Calculated properties

r²SCAN gives diffusion of Ge atoms along the Σ5 (310) symmetric tilt grain boundary ([001] tilt axis) in bcc Mo (remark: this method missed its lab check) a segregation energy, E_seg, with respect to the most stable bulk site in Mo (negative for attraction) of -0.63 eV.